Crystal & Symmetry & Case & Method & Result \\
\hline
FePtSe$_{4}$ & No. 14 & cell parameters taken from FeNiSe$_{4}$ & DFT-PBEsol & mean distance to the nearest neighbour 2.308 Å; mean distance from the Pt site to its 6 nearest neighbours 2.477 Å \\
ordered NbS$_{1.5}$Te$_{0.5}$ & - & freestanding sheet, ε = +1.6% along the shortest lattice translation, zero transverse strain & DFT-r2SCAN & mean distance to the nearest neighbour 2.529 Å; height between the outermost atoms 3.475 Å; shortest distance from S to its first shell of neighbours 2.459 Å; longest distance from S to its first shell of neighbours 2.492 Å \\
BaLaFeTaO$_{6}$ & No. 8 & cell parameters taken from BaLaFeBiO$_{6}$ & DFT-r2SCAN & mean distance to the nearest neighbour 2.133 Å; mean distance from the Ta site to its 6 nearest neighbours 2.020 Å \\
HfGeO$_{4}$ & No. 119 & cell parameters taken from TiGeO$_{4}$ & DFT-HSE06 & mean distance to the nearest neighbour 1.850 Å; mean distance from the Hf site to its 6 nearest neighbours 1.998 Å \\
ordered Mg$_{0.25}$Hg$_{0.25}$Zn$_{0.5}$Te & No. 38 & under biaxial strain of +2% in the (010) plane, other dimensions fixed & DFT-HSE06 & mean distance to the nearest neighbour 2.743 Å; shortest distance from Mg to its first shell of neighbours 2.820 Å; longest distance from Mg to its first shell of neighbours 2.830 Å \\
Pb$_{3}$Zn$_{2}$Te$_{5}$ & No. 166 & cell parameters taken from Pb$_{3}$Cd$_{2}$Te$_{5}$ & DFT-r2SCAN & mean distance to the nearest neighbour 3.145 Å; mean distance from the Zn site to its 6 nearest neighbours 3.028 Å \\
Ti$_{3}$Ni$_{2}$Ga$_{3}$ & No. 189 & cell parameters taken from Ti$_{3}$Ru$_{2}$Ga$_{3}$ & DFT-r2SCAN & mean distance to the nearest neighbour 2.612 Å; mean distance from the Ni site to its 11 nearest neighbours 2.687 Å \\
NaScAsH & No. 186 & cell parameters taken from NaAlAsH & DFT-PBEsol & mean distance to the nearest neighbour 2.181 Å; mean distance from the Sc site to its first shell of neighbours 1.918 Å \\